Computed values

Formula; Symmetry; System; Functional; Remark; Result
hexagonal Nb₂MgN₃; P6₃22; -; r²SCAN; -; magnetic moment 0.00 μB per atom
Ti3Cr2Ge3; P63/mcm; -; r²SCAN; -; magnetic moment 0.00 μB per atom
MgCd7Te16; P-1; temperature: 900, bands: hse06, carriers: electrons, doping: 19; r²SCAN's bands fitted to HSE06's (with spin-orbit coupling); -; electronic band gap used (HSE06 hybrid functional, spin-orbit effects included) 1.04 eV
CsAu2; Pmma; (121) surface; r²SCAN+rVV10; -; γ_surf 0.51 J m-2
orthorhombic Lu₂Pb₄O₇; Aem2; no spin; r²SCAN; -; ΔHf -2.20 eV/atom
InAsS4; I-4; -; at 0 K, r²SCAN; -; "maximum clamped Pockels coefficient r^S 8.01 pm/V; maximum clamped EO figure of merit n³r/εr (εr in the field direction) 11.72 pm/V; constant-strain EO figure of merit n³r in the most favorable direction 96.3 pm/V"
trigonal Zn₂Ca₄Te₃; P3̄m1; start: r²SCAN; G₀W₀@r²SCAN; -; "G0W0 quasiparticle lifetime of electrons 2 eV above the Fermi level 6.8 fs; hot-electron inelastic mean free path at 2 eV calculated with G0W0 3.0 nm; quasihole lifetime at 2 eV from one-shot GW 10.3 fs; hole IMFP at 2 eV (G0W0) 3.3 nm; hot-electron inelastic mean free path at 5 eV calculated with G0W0 0.8 nm"
orthorhombic TiCu₂Te₃; Pmmn; -; r²SCANh; -; "computed minimum vertical gap between the valence and conduction bands 1.16 eV; crystal density 5.64 g/cm3; ΔE vs. competing phases 29 meV per atom"
tetragonal Al₁₁Ga₂NiMg; I4mm; -; r²SCAN; -; magnetic moment 0.00 μB per atom
orthorhombic PtSbAs; Pca2₁; temperature: 300; r²SCAN; -; c-axis phonon thermal conductivity κph at room temperature (Boltzmann transport equation, r²SCAN meta-GGA) 17.86 W m-1 K-1
orthorhombic Au₃Zr (201); Pmmn; -; r²SCAN+rVV10; -; WF 4.58 eV
VTe3; Cmcm; -; Meep, on r²SCAN+rVV10; -; "WGP extinction ratio at 248 nm 20.2 dB; wire-grid transmission for the passed polarisation at 248 nm 46 %"
TlCuO; C2/c; -; r²SCAN+U; -; bulk modulus K 16 GPa
cubic Nb₄ZnS₈; F4̄3m; -; r²SCAN+rVV10; -; ΔHf -1.22 eV/atom
hexagonal Ir₂SnBaO₆; P6₃/m; -; HSE06; -; computed bandgap 2.99 eV
Mg3VO4; Pm-3m; temperature: 300; Boltzmann equation in r²SCAN+U; without scattering by spins; "lattice thermal conductivity along the least conductive direction at room temperature (BTE, r2SCAN+U) 44.74 W m-1 K-1; κ_lat anisotropy ratio (max/min) at room temperature from BTE calculations using r2SCAN with a Hubbard U correction 1.00"
triclinic Mo₃WBi₁₂Te₂O₃₆; P1; -; HSE06; -; computed bandgap 2.94 eV
monoclinic HgMgNa₃SbO₆; C2; -; r²SCAN; -; magnetic moment 0.00 μB per atom
NaCl-type MgTe; -; temperature: 900, bands: hse06, carriers: electrons, doping: 19; phonons at Γ and the response to a field (r²SCAN+rVV10); -; "low-frequency dielectric constant used as input to AMSET 21.6; effective energy of the polar optical phonons 32 meV"
La2CuSbSe4S; Pnma; -; r²SCAN+rVV10; -; average volume per atom 24.2 A^3/atom
tetragonal GaAgSi₂P₄; I4̄2m; -; r²SCAN+rVV10; -; magnetic moment 0.00 μB per atom
monoclinic Ta₂Ti₂N₅; C2/m; -; r²SCAN, for the best-conducting or the mean polarisation; above a zero of ε1 at 2.39 eV that is too damped to count; lowest plasmon energy (best-conducting or mean polarization) 15.55 eV
trigonal LaSr₂O₃; P3̄m1; -; r²SCAN, for the best-conducting or the mean polarisation; -; lowest plasmon energy (best-conducting or mean polarization) 2.10 eV
rhombohedral Ga₂C₃N₆ (101̄1); R3̄c; -; r²SCAN; -; γ_surf 0.46 J m-2